{"formula": "a shorted capacitor of polar (Pca21) Hf0.5Zr0.5O2 (111) between Ru(0001) electrodes", "case": "6 cation planes thick, ordered alloy, hcp Ru strained to fit the film, abrupt single-domain model, polarization counted from cubic fluorite, with Mo in place of all the outermost cations and 1 O added for each outermost cation at its top interface, polarized away from the top interface", "xc": "RPBE on r2SCAN+rVV10 geometries", "remark": "not checked against measurements", "change in electron barrier height at the top interface relative to the stoichiometric interface [eV]": 0.65}
{"formula": "shorted metal-ferroelectric-metal structure of Pca2_1 Hf₀.₅Zr₀.₅O₂(001) with O-terminated IrO₂(100) as top and bottom electrodes", "case": "8 cation planes thick, ordered alloy, rutile IrO2 strained to fit the film, abrupt single-domain model, polarization counted from cubic fluorite, with 1/2 N added for each outermost cation at its top interface, polarized away from the top interface", "xc": "r2SCAN+rVV10", "remark": "not checked against measurements; an electrode reconstructed; the reference film became distorted at an interface", "change in electron barrier height at the top interface relative to the stoichiometric interface [eV]": -0.63}
{"formula": "ferroelectric orthorhombic (Pca2_1) Hf₀.₅Zr₀.₅O₂(111) sandwiched between short-circuited Ir(111) electrodes", "case": "6 cation planes thick, ordered alloy, fcc Ir strained to fit the film, abrupt single-domain model, polarization counted from cubic fluorite, with 1/2 O added and 1/2 H added for each outermost cation at its top interface, polarized away from the top interface", "xc": "TASK on r2SCAN+rVV10 geometries", "remark": "not checked against measurements", "change in electron barrier height at the top interface relative to the stoichiometric interface [eV]": 0.52}
{"formula": "W/o-Hf₀.₅Zr₀.₅O₂/W stack in short circuit ((001)-oriented Pca2_1 film, (110)-oriented metal)", "case": "8 cation monolayers of ordered alloy, misfit taken up by straining the bcc W, abrupt interfaces, no domain walls, 1/6 ML of O added at the top interface (ML = one per outermost cation), upward polarization referred to cubic fluorite", "xc": "PBEsol on r2SCAN+rVV10 geometries", "remark": "not checked against measurements", "change in electron barrier height at the top interface relative to the stoichiometric interface [eV]": -0.03}
{"formula": "a shorted capacitor of polar (Pca21) Hf0.5Zr0.5O2 (001) between Ti-ended TiN(111) electrodes", "case": "8 cation planes thick, ordered alloy, rock-salt TiN strained to fit the film, abrupt single-domain model, polarization counted from cubic fluorite, with 1/2 N added for each outermost cation at its top interface, polarized toward the top interface", "xc": "LDA on r2SCAN+rVV10 geometries", "remark": "not checked against measurements; a band edge is near the Fermi level in r2SCAN+rVV10, so carriers may spill into the film; electrons in the film probably pin an interface's barrier; the reference film became distorted at an interface", "change in electron barrier height at the top interface relative to the stoichiometric interface [eV]": -0.07}
{"formula": "short-circuited TiN(111)/AlN(0001)/TiN(111) capacitor with a wurtzite film and Ti-terminated electrodes", "case": "8 cation planes thick, rock-salt TiN strained to fit the film, abrupt single-domain model, with 2/3 N added for each outermost cation at its top interface, polarized toward the top interface", "xc": "RPBE on r2SCAN+rVV10 geometries", "remark": "not checked against measurements; sensitive to spin in the reference capacitor", "change in electron barrier height at the top interface relative to the stoichiometric interface [eV]": 0.45}
{"formula": "short-circuited Pt(111)/wurtzite Al₀.₆₇Sc₀.₃₃N(0001)/Pt(111) capacitor", "case": "8 cation planes thick, ordered alloy with zigzag chains of the rarer cation, fcc Pt strained to fit the film, single domain, with 1/3 F added for each outermost cation at its top interface, polarized away from the top interface", "xc": "r2SCAN+rVV10", "remark": "not checked against measurements; an interface reacted", "change in electron barrier height at the top interface relative to the stoichiometric interface [eV]": 0.20}
{"formula": "ferroelectric orthorhombic (Pca2_1) Hf₀.₅Zr₀.₅O₂(111) sandwiched between short-circuited Rh(111) electrodes", "case": "6 cation planes thick, ordered alloy, fcc Rh strained to fit the film, abrupt single-domain model, polarization counted from cubic fluorite, with 1/2 O removed for each outermost cation at its top interface, polarized toward the top interface", "xc": "RPBE on r2SCAN+rVV10 geometries", "remark": "not checked against measurements", "change in electron barrier height at the top interface relative to the stoichiometric interface [eV]": -0.25}